Crystal & Symmetry & Case & experiment & Functional & Remark & Result \\
\hline
In3Se4 & C2/m & (110) surface, 7.6 Å film & - & DFT (r2SCAN) & - & surface formation energy 0.23 J m-2 \\
CsRbTl2I4 & P2/m & In substituting for Tl (site 1 of 2), 1 in 8 & - & hybrid DFT (HSE06) & - & calculated largest energy gap near the Fermi level 3.523 eV; calculated HOMO-LUMO gap 3.523 eV \\
tetragonal AgCl & P4_2/mnm & (110) face, 7.5 Å thin film & AgCl (Fm-3m): ionisation energy = 7.55 eV (UPS) & hybrid DFT (HSE06) & doubtful: the cells may differ in a second way, such as a distortion that only some of them made, so their differences needn't come from the stated change & IP 7.21 eV \\
Al4CO4 & Cmc21 & - & - & B1WC & - & calculated largest energy gap near the Fermi level 5.090 eV; calculated HOMO-LUMO gap 5.090 eV \\
tetragonal Rh3Pt & I4/mmm & (100) face, 3.8 Å thin film & - & HISS & - & vacuum work function 5.49 eV \\
monoclinic CaMn2Bi2 & P2_1/m & (010) face, 4.0 Å thin film & - & DFT (r2SCAN) & not the ground state; doubtful: it includes the strain energy of another functional's geometry & surface formation energy 0.56 J m-2 \\
ThCd2 & P6/mmm & In substituting for Cd, 4.17% In & - & hybrid DFT (HSE06) & - & mean density of states in a window of roughly ±0.4 eV centred on EF 0.580 states/eV per atom \\
tetragonal Li2CaHfF8 & I-4 & neutral Hf interstitial, 24 atoms per supercell, pure elements as reference & - & DFT (r2SCAN) & - & E_f 5.51 eV \\